Simulation summary

At the HSE06 level, an ordered MgSn0.5Si0.5N2(100) slab (space group I-4, #82) (9.4 Å thick film) shows a calculated min. direct gap of 0.585 eV. At the PBE+D3(BJ) level, an ultrathin sheet of TaLuS2Se2 (space group Pm, #6) (2 ML) shows a DOS near E_F (about ±0.2 eV) of 0.122 states/eV per atom. According to PBEsol, InTaSe2 (space group P-6m2, #187) has a volume of 22.9 Å³ per atom. At the PBE level, Mg2Hf2ZrTiO10 (space group Cm) (remark: doubtful) shows a conduction-band effective mass of 5.72 m_0. According to LDA (VWN), Hf3S3Te2Se (space group P31m, #157) (remark: doubtful) has a DOS near E_F (about ±0.2 eV) of 0.127 states/eV per atom. According to PBE+D3(BJ), an ultrathin sheet of BiSbSeTe2 (space group P21/m, #11) (2 ML) has an EA of 4.45 eV. At the r2SCAN level, a Ru2NbTi(110) slab (space group Fm-3m, #225) (8.8 Å thick film) shows a workfunction of 4.54 eV. According to PBE, a (110) slab of zircon (ZrSiO4) (4.6 Å thick film) has an EA of 3.74 eV. According to HSE03, a Li3As(110) slab (space group Fm-3m, #225) (6.5 Å thick film) has a calculated band-gap energy of 1.15 eV. At the PBEsol level, an ultrathin sheet of Cr2NiFeO8 shows a total magnetic moment per atom of 0.50 μB per atom. At the optB88-vdW level, an ultrathin sheet of SnHfSe2Te2 (space group Pm, #6) (layer number N = 1) (remark: doubtful: it includes the strain energy of another functional's geometry) shows a formation energy per atom of -0.55 eV atom⁻¹. At the PBE level, a Si dopant on a P site (next to 4 Nb and 2 Ta) in ordered Ta0.5Nb0.5As0.25P0.75 (space group C2, #5) (dopant: Si, 16.7%) (remark: doubtful) shows a DOS near E_F (about ±0.4 eV) of 0.322 states/eV per atom.